Relaxed structures from a DFT study of the ligand transfer F* + SiCl(CH3)3 → Cl* + SiF(CH3)3, which hands Cl to a top La atom (originally bonded to 9 F) on LaF3(0001)

They can include metastable forms and reference structures, such as a clean host or a free molecule. Learned potentials proposed many of the starting structures, and made any amorphous part.

A slab (C3ClF81H9La27Si), relaxed in r2SCAN+rVV10 with the first 24 atoms held:
122
Lattice="12.3864 0 0 6.1932 10.727 0 0 0 27.5" pbc="T T F"
F 9.851 0.834 6.003
F 6.738 0.966 6.004
F 1.99 1.778 6.003
F 3.66 4.408 6.004
F 12.938 4.535 6
F 8.18 5.353 6.004
F 9.845 7.982 6
F 6.738 8.114 6.003
F 14.376 8.937 6
F 10.323 3.577 6.57
F 16.513 7.152 6.57
F 10.322 10.725 6.57
F 0 0 7.025
F 6.193 3.575 7.03
F 12.386 7.151 7.018
La 8.314 2.275 7.205
La 4.007 2.389 7.205
La 12.455 2.486 7.204
La 14.505 5.848 7.205
La 10.198 5.968 7.205
La 6.259 6.062 7.205
La 8.312 9.424 7.204
La 16.392 9.543 7.204
La 12.455 9.638 7.205
F 2.066 3.578 8.04
F 8.257 7.152 8.04
F 14.45 10.725 8.031
F 2.3 0.928 8.417
F 5.845 1.118 8.406
F 10.437 1.531 8.408
F 8.503 4.488 8.411
F 12.042 4.696 8.397
F 4.239 5.106 8.389
F 14.677 8.081 8.407
F 5.837 8.278 8.407
F 10.443 8.685 8.408
F 8.068 2.186 9.613
F 12.627 2.273 9.609
F 4.104 2.642 9.607
F 6.438 5.85 9.578
F 14.245 5.805 9.599
F 10.296 6.223 9.591
F 8.037 9.378 9.6
F 12.643 9.464 9.633
F 16.458 9.806 9.615
F 10.331 3.578 10.346
F 4.134 7.155 10.319
F 10.306 10.725 10.329
La 6.155 1.158 10.837
La 10.306 1.235 10.846
La 12.366 4.744 10.822
La 4.126 4.804 10.797
La 8.291 4.76 10.834
La 6.176 8.32 10.831
La 14.497 8.327 10.84
La 10.305 8.379 10.84
La 2.088 1.173 10.87
F 6.205 3.561 11.027
F 12.39 7.173 11.056
F 18.563 10.72 11.106
F 2.076 3.574 11.162
F 8.257 7.153 11.169
F 14.444 10.718 11.266
F 10.254 5.678 12.042
F 5.984 6.149 12.005
F 4.084 2.026 12.091
F 8.562 2.544 12.068
F 12.176 2.559 12.082
F 14.749 6.07 12.063
F 16.508 9.187 12.071
F 8.54 9.633 12.066
F 12.044 9.758 12.113
F 4.537 4.399 13.134
F 12.517 5.256 13.158
F 10.358 0.886 13.277
F 1.668 1.078 13.301
F 6.42 1.471 13.279
F 7.975 4.815 13.277
F 10.384 8.066 13.286
F 14.122 8.434 13.278
F 6.408 8.468 13.295
F 10.416 3.579 13.708
F 16.45 7.066 13.688
F 4.044 0.097 13.882
F 2.091 3.599 14.221
La 10.393 5.854 14.446
La 6.073 5.968 14.403
La 12.34 2.337 14.502
La 4.272 2.427 14.49
La 8.431 2.459 14.476
La 14.422 6.022 14.482
La 16.474 9.352 14.461
La 8.309 9.54 14.51
La 12.231 9.634 14.507
F 8.258 7.095 14.783
F 18.49 10.603 14.95
F 14.45 10.72 14.857
F 6.324 3.605 15.084
F 12.353 7.229 15.054
F 4.013 5.044 15.535
F 12.214 4.517 15.562
F 5.732 0.933 15.719
F 10.348 1.801 15.728
F 8.961 4.465 15.71
F 5.526 7.847 15.698
F 14.969 8.01 15.726
F 10.292 8.955 15.715
Cl 2.254 1.354 16.314
F 7.622 9.038 16.92
H 11.418 0.006 17.393
H 16.779 9.158 17.561
H 5.841 6.717 18.049
C 17.499 9.843 18.017
Si 6.74 8.995 18.307
H 7.503 6.676 18.671
C 6.546 7.2 18.727
H 17.074 10.173 18.969
H 1.739 0.218 19.209
C 7.786 9.912 19.529
H 8.771 9.45 19.624
H 6.164 7.08 19.744
H 7.321 9.922 20.517

A slab (C3ClF81H9La27Si), relaxed in r2SCAN+rVV10 with the first 24 atoms held:
122
Lattice="12.3864 0 0 6.1932 10.727 0 0 0 27.5" pbc="T T F"
F 9.851 0.834 6.003
F 6.738 0.966 6.004
F 1.99 1.778 6.003
F 3.66 4.408 6.004
F 12.938 4.535 6
F 8.18 5.353 6.004
F 9.845 7.982 6
F 6.738 8.114 6.003
F 14.376 8.937 6
F 10.323 3.577 6.57
F 16.513 7.152 6.57
F 10.322 10.725 6.57
F 0 0 7.025
F 6.193 3.575 7.03
F 12.386 7.151 7.018
La 8.314 2.275 7.205
La 4.007 2.389 7.205
La 12.455 2.486 7.204
La 14.505 5.848 7.205
La 10.198 5.968 7.205
La 6.259 6.062 7.205
La 8.312 9.424 7.204
La 16.392 9.543 7.204
La 12.455 9.638 7.205
F 14.451 3.584 8.002
F 8.265 7.147 8.006
F 14.445 10.722 8.009
F 2.255 0.9 8.424
F 5.83 1.154 8.424
F 10.485 1.505 8.406
F 8.481 4.473 8.423
F 12.029 4.732 8.409
F 4.272 5.099 8.424
F 14.653 8.05 8.412
F 5.845 8.325 8.396
F 10.474 8.672 8.406
F 8.147 2.105 9.597
F 12.678 2.429 9.618
F 3.932 2.628 9.607
F 14.287 5.732 9.62
F 6.492 5.998 9.582
F 10.229 6.209 9.615
F 8.148 9.27 9.607
F 12.646 9.502 9.631
F 16.353 9.76 9.602
F 4.116 0.029 10.401
F 10.312 3.557 10.412
F 4.147 7.146 10.388
F 0.011 0 10.739
F 6.19 3.577 10.708
La 6.195 1.16 10.848
La 10.284 1.196 10.823
La 12.363 4.725 10.842
La 4.092 4.776 10.841
La 8.288 4.795 10.841
La 6.208 8.301 10.801
La 10.292 8.392 10.834
La 14.509 8.352 10.837
La 2.094 1.24 10.872
F 12.392 7.161 10.985
F 8.288 7.15 11.236
F 14.44 3.607 11.321
F 14.427 10.704 11.258
F 5.957 5.903 12.019
F 4.293 2.194 12.069
F 12.131 2.347 12.087
F 8.319 2.636 12.055
F 10.413 5.652 12.075
F 14.681 6.196 12.072
F 16.682 9.307 12.065
F 12.023 9.633 12.114
F 8.416 9.805 12.091
F 9.908 0.869 13.169
F 6.701 8.128 13.152
F 6.469 1.207 13.306
F 2.014 1.649 13.314
F 4.062 4.555 13.32
F 12.685 4.828 13.285
F 8.126 5.035 13.3
F 10.134 8.024 13.28
F 14.252 8.624 13.282
F 10.356 3.485 13.689
F 16.572 7.263 13.661
F 3.995 0.027 13.845
F 6.2 10.708 14.124
La 6.131 6.066 14.414
La 4.131 2.339 14.512
La 8.38 2.364 14.456
La 12.414 2.466 14.504
La 10.322 5.772 14.477
La 14.602 6.088 14.452
La 8.285 9.385 14.488
La 12.229 9.635 14.503
La 16.45 9.551 14.481
F 6.236 3.603 14.709
F 12.389 7.157 14.789
F 14.51 3.734 15.025
F 8.288 7.029 15.133
F 14.369 10.724 15.105
F 5.898 8.354 15.539
F 10.485 1.441 15.556
F 5.625 0.918 15.72
F 8.852 4.29 15.722
F 11.833 4.448 15.731
F 4.233 5.621 15.709
F 15.01 8.055 15.721
F 10.324 8.887 15.712
Cl 1.998 0.939 16.312
F 4.318 3.19 16.896
H 14.135 4.358 17.651
H 15.016 5.908 17.668
H 5.475 6.046 17.902
H 6.494 4.606 18.114
C 14.886 4.951 18.178
Si 4.106 4.027 18.295
C 5.596 5.121 18.468
H 14.492 5.161 19.176
H 3.216 2.015 19.39
H 5.769 5.388 19.514
H 4.968 2.107 19.572
C 4.048 2.695 19.58
H 3.924 3.112 20.582
